Simulation summary

formula; space group; system; functional; ionization potential (IP) [eV]
ZnBr₂; I4̄2d; (110) surface plane, film thickness 8.2 Å; hybrid DFT (HSE06); 8.05